Simulation summary

Q: What does r2SCAN meta-GGA give for O10RbV4(001) (space group #2)?
A: The E_vac − E_F is 5.35 eV.

Q: What does r2SCAN meta-GGA give for HgVW(001) (space group #129)?
A: The E_vac − E_F is 4.45 eV.

Task: estimate the r2SCAN meta-GGA result for B4ReY(041) (space group #55).
Answer: E_vac − E_F 3.96 eV

Q: What does r2SCAN meta-GGA give for the (10-12) surface of Ta2VC3 (space group P-3m1)?
A: The E_vac − E_F is 3.81 eV.

Q: What does r2SCAN meta-GGA give for the (110) surface plane of vanadium diphosphide (VP2) (space group #140)?
A: The E_vac − E_F is 5.49 eV.

Q: What does r2SCAN+rVV10 give for the (211) surface plane of hafnium diantimonide (HfSb2) (space group #140)?
A: The E_vac − E_F is 4.91 eV.

Task: estimate the r2SCAN meta-GGA result for B33 HfPt(110) (space group #63).
Answer: E_vac − E_F 4.41 eV

Task: estimate the r2SCAN meta-GGA result for Al3Co(10-11) (space group #194) (spin-restricted).
Answer: E_vac − E_F 4.24 eV

Task: estimate the r2SCAN meta-GGA result for As2OY3(110) (space group #129).
Answer: E_vac − E_F 3.07 eV

Task: estimate the r2SCAN+rVV10 result for KSi2(0001) (space group #164).
Answer: E_vac − E_F 1.82 eV

Task: estimate the r2SCAN meta-GGA result for Ga2La4O(103) (space group #139).
Answer: E_vac − E_F 2.26 eV

Q: What does r2SCAN meta-GGA give for the (105) surface of ScNb2Tc2 (space group I4/mmm)?
A: The E_vac − E_F is 4.46 eV.